- Fe2Ni9Pd [P4/mmm, No. 123]: DFT (r2SCAN) Fe 3d electron count per atom (filled states) 6.6, occupied Fe 3d band center relative to the Fermi level -3.66 eV, Ni 3d electron count per atom (filled states) 8.8, occupied Ni 3d band center relative to the Fermi level -2.33 eV, Pd 4d electron count per atom (filled states) 9.4, occupied Pd 4d band center relative to the Fermi level -3.59 eV
- Cs2HgPtCl6 [I4/mmm]: r²SCAN+rVV10 Cs 5p electron count per atom (filled states) 6.0, Cs 5p-band center vs. VBM (occupied states) -7.34 eV, Hg 5d electron count per atom (filled states) 9.9, Hg 5d-band center vs. VBM (occupied states) -6.65 eV, Pt 5d electron count per atom (filled states) 8.6, Pt 5d-band center vs. VBM (occupied states) -1.74 eV
- MnFe2NiN [P4/mmm, No. 123]: DFT (r2SCAN) Mn 3d electron count per atom (filled states) 5.6, occupied Mn 3d band center relative to the Fermi level -2.78 eV, Fe 3d electron count per atom (filled states) 6.6, occupied Fe 3d band center relative to the Fermi level -3.19 eV, Ni 3d electron count per atom (filled states) 8.8, occupied Ni 3d band center relative to the Fermi level -2.00 eV
- BaAu2Ga6 [P4/mmm, No. 123]: DFT (r2SCAN) Ga 4p electron count per atom (filled states) 2.0, occupied Ga 4p band center relative to the Fermi level -3.97 eV
- Y2Sc2Sn2C [I4/mmm, No. 139]: DFT (r2SCAN) Sn 5p electron count per atom (filled states) 3.4, occupied Sn 5p band center relative to the Fermi level -2.15 eV, C 2p electron count per atom (filled states) 3.4, occupied C 2p band center relative to the Fermi level -2.67 eV
- C11H15N5O3 [P-1, No. 2]: r²SCAN+rVV10 C 2p electron count per atom (filled states) 2.5, C 2p-band center vs. VBM (occupied states) -5.80 eV, H 1s electron count per atom (filled states) 0.6, H 1s-band center vs. VBM (occupied states) -6.47 eV, O 2p electron count per atom (filled states) 4.7, O 2p-band center vs. VBM (occupied states) -3.59 eV
- Li3Ce2NpS6 [C2/m, No. 12]: DFT (r2SCAN) Ce 5d electron count per atom (filled states) 1.8, Ce 4f electron count per atom (filled states) 1.2, Ce 4f-band center vs. VBM (occupied states) -0.31 eV, Np 6d electron count per atom (filled states) 1.9, Np 5f electron count per atom (filled states) 4.2, Np 5f-band center vs. VBM (occupied states) -0.82 eV
- Cu8ZnIn2 [Immm, No. 71]: DFT (r2SCAN) In 5p electron count per atom (filled states) 2.6, occupied In 5p band center relative to the Fermi level -3.63 eV
- BaGaH5 [P21]: DFT (r2SCAN) Ba 5p electron count per atom (filled states) 6.0, Ba 5p-band center vs. VBM (occupied states) -11.61 eV, Ga 4s electron count per atom (filled states) 0.9, Ga 4s-band center vs. VBM (occupied states) -6.46 eV, Ga 4p electron count per atom (filled states) 2.1, Ga 4p-band center vs. VBM (occupied states) -2.11 eV
- Pd9In2Te [P4/mmm, No. 123]: DFT (r2SCAN) Te 5s electron count per atom (filled states) 1.8, occupied Te 5s band center relative to the Fermi level -12.43 eV, Te 5p electron count per atom (filled states) 3.7, occupied Te 5p band center relative to the Fermi level -5.49 eV
- LaZnIn [P6_3/mmc, No. 194]: DFT (r2SCAN) In 5s electron count per atom (filled states) 1.3, occupied In 5s band center relative to the Fermi level -5.58 eV, In 5p electron count per atom (filled states) 2.7, occupied In 5p band center relative to the Fermi level -1.60 eV
- Cu3TaTe2Se2 [Cmm2, No. 35]: r²SCAN+rVV10 Te 5p electron count per atom (filled states) 4.4, Te 5p-band center vs. VBM (occupied states) -3.00 eV, Se 4p electron count per atom (filled states) 4.6, Se 4p-band center vs. VBM (occupied states) -3.64 eV
- Hg2Mo2O7 [P-1, No. 2]: DFT (r2SCAN) Hg 5d electron count per atom (filled states) 9.9, Hg 5d-band center vs. VBM (occupied states) -5.00 eV, Mo 4d electron count per atom (filled states) 3.4, Mo 4d-band center vs. VBM (occupied states) -4.26 eV, O 2p electron count per atom (filled states) 4.8, O 2p-band center vs. VBM (occupied states) -2.63 eV
- SrAuAl [P2_13, No. 198]: DFT (r2SCAN) Au 5d electron count per atom (filled states) 9.7, occupied Au 5d band center relative to the Fermi level -5.40 eV, Al 3p electron count per atom (filled states) 2.8, occupied Al 3p band center relative to the Fermi level -2.38 eV
- Ca4La2Sb3O2 [I4/mmm, No. 139]: r²SCAN+rVV10 La 5d electron count per atom (filled states) 1.9, occupied La 5d band center relative to the Fermi level -3.04 eV, La 4f electron count per atom (filled states) 0.2, occupied La 4f band center relative to the Fermi level -2.87 eV, Sb 5s electron count per atom (filled states) 1.6, occupied Sb 5s band center relative to the Fermi level -9.63 eV
- Ni9Ge2Si [P4/mmm, No. 123]: DFT (r2SCAN) Ni 3d electron count per atom (filled states) 8.9, occupied Ni 3d band center relative to the Fermi level -2.07 eV, Ge 4s electron count per atom (filled states) 1.5, occupied Ge 4s band center relative to the Fermi level -9.84 eV, Ge 4p electron count per atom (filled states) 3.0, occupied Ge 4p band center relative to the Fermi level -5.01 eV